C2H5 adlayer on the Al-terminated γ-TiAl(110) surface, surface cell area 1.37 nm² | rev-vdW-DF2 (remark: the surface itself rearranges) | work function of the adsorbate-covered surface at 4.4 per nm² 4.32 eV | average Bader charge per adsorbate at a coverage of 4.4 nm⁻² -0.75 e | work function of the adsorbate-covered surface at 5.1 per nm² 4.35 eV | average Bader charge per adsorbate at a coverage of 5.1 nm⁻² -0.73 e | work function of the adsorbate-covered surface at 5.8 per nm² 4.12 eV | average Bader charge per adsorbate at a coverage of 5.8 nm⁻² -0.76 e
layer of adsorbed C5H7O2 on a Ru(0001) slab, 1.02 nm² cell, acac: acetylacetonate | rev-vdW-DF2 | work function of the adsorbate-covered surface at 3.9 per nm² 2.83 eV | average Bader charge per adsorbate at a coverage of 3.9 nm⁻² -0.73 e | work function of the adsorbate-covered surface at 4.9 per nm² 4.27 eV | average Bader charge per adsorbate at a coverage of 4.9 nm⁻² -0.55 e
NH-covered Al/Co-terminated CoAl(110), surface cell area 0.91 nm² | rev-vdW-DF2 | work function of the adsorbate-covered surface at 8.8 per nm² 3.06 eV | average Bader charge per adsorbate at a coverage of 8.8 nm⁻² -1.18 e | work function of the adsorbate-covered surface at 14.3 per nm² 2.90 eV | average Bader charge per adsorbate at a coverage of 14.3 nm⁻² -1.16 e
adlayer of Me-amd on Al-terminated RuAl(100), 1.61 nm² cell, Me-amd: N,N'-dimethylacetamidinate | rev-vdW-DF2 | work function of the adsorbate-covered surface at 2.5 per nm² 2.05 eV | average Bader charge per adsorbate at a coverage of 2.5 nm⁻² -1.01 e | work function of the adsorbate-covered surface at 3.1 per nm² 1.96 eV | average Bader charge per adsorbate at a coverage of 3.1 nm⁻² -1.01 e | work function of the adsorbate-covered surface at 3.7 per nm² 1.80 eV | average Bader charge per adsorbate at a coverage of 3.7 nm⁻² -1.01 e
CH3CH(CH2)CH3-covered Al/Sc-terminated Al3Sc(111), surface cell area 1.16 nm² | rev-vdW-DF2 | work function of the adsorbate-covered surface at 0.9 per nm² 3.99 eV | average Bader charge per adsorbate at a coverage of 0.9 nm⁻² -0.74 e | work function of the adsorbate-covered surface at 1.7 per nm² 3.98 eV | average Bader charge per adsorbate at a coverage of 1.7 nm⁻² -0.77 e | work function of the adsorbate-covered surface at 2.6 per nm² 3.82 eV | average Bader charge per adsorbate at a coverage of 2.6 nm⁻² -0.77 e
pseudomorphic Mo overlayer on Rh(111), 2 monolayers | r2SCAN+rVV10 (remark: the slab's magnetism may be an artefact) | work function, φ 5.35 eV | shortest adlayer–Rh(substrate) interatomic distance, first adlayer 2.66 Å | average Bader charge of the first-layer atoms 0.34 e | unsigned Hirshfeld spin moment per atom in the outermost layer 0.00 μ_B | εd − EF (top layer) -0.03 eV
orthorhombic platinum silicide (Pnma), freestanding 0.6-nm-thick (001)-oriented thin film, 8 atomic layers, Si termination top and bottom, bulk-truncated d12(Si–Pt) = 0.66 Å | PBEsol on rescaled r2SCAN geometries (remark: this method missed its lab check on elements' work functions) | electron work function 4.74 eV
bare Cu(111), 0.88 nm² cell | r2SCAN+rVV10 | vacuum level relative to the Fermi level, E_vac − EF 4.93 eV
Na single atom + V_S(top) + V_S(bottom), same column, in free-standing 1H-TaS2 monolayer, adatom binding site, substrate supercell of 46 atoms | rev-vdW-DF2 | electron work function at the surface on the atom's side 5.12 eV
cubic platinum (Fm-3m), free-standing wire, 1.01 nm across and running along [100],, periodic cell containing 21 atoms | RPBE on rescaled PBEsol geometries (remark: this method missed its lab check on elements' work functions) | electron work function 5.13 eV
cubic ruthenium monosilicide (Pm-3m), free-standing wire, 0.47 nm across and running along [100],, 4 atoms/cell, cell formula Ru2Si2 | r2SCAN meta-GGA (remark: this method missed its lab check on elements' work functions) | electron work function 3.96 eV
clean W(110) surface after uptake of 7.1 H atoms/nm², 0.85 nm² surface cell | rev-vdW-DF2//r2SCAN+rVV10 (remark: r2SCAN+rVV10 missed its lab check on level shifts) | electronic work function 4.84 eV | work-function difference, modified minus unmodified surface -0.15 eV
O/C54-TiSi2(131) (atomic adlayer, Si/Ti-terminated surface, a < b < c), surface cell area 1.11 nm² | rev-vdW-DF2 (remark: the surface itself rearranges; lies above a mixture of thinner and denser layers in rev-vdW-DF2) | work function of the adsorbate-covered surface at 13.6 per nm² 5.28 eV | average Bader charge per adsorbate at a coverage of 13.6 nm⁻² -1.52 e
cubic iridium (Fm-3m), freestanding 0.96-nm-thick (100)-oriented thin film, 5 monolayers | r2SCAN meta-GGA (remark: this method missed its lab check on elements' work functions) | electron work function 5.65 eV
clean Rh(111) surface after uptake of 1.3 H atoms/nm², 0.75 nm² surface cell | RPBE//r2SCAN+rVV10 (remark: its electronic state is in doubt; r2SCAN+rVV10 missed its lab check on level shifts; r2SCAN+rVV10's magnetism here may be an artefact) | electronic work function 5.01 eV | work-function difference, modified minus unmodified surface 0.02 eV
CH3O/TaSi2(10-12) adlayer system with Si termination, surface cell area 1.53 nm² | rev-vdW-DF2 (remark: the surface itself rearranges; may be far too high, as forms that rebuild the surface were set aside) | work function of the adsorbate-covered surface at 11.8 per nm² 2.64 eV | average Bader charge per adsorbate at a coverage of 11.8 nm⁻² -0.82 e | work function of the adsorbate-covered surface at 13.1 per nm² 2.49 eV | average Bader charge per adsorbate at a coverage of 13.1 nm⁻² -0.83 e | work function of the adsorbate-covered surface at 13.8 per nm² 2.45 eV | average Bader charge per adsorbate at a coverage of 13.8 nm⁻² -0.83 e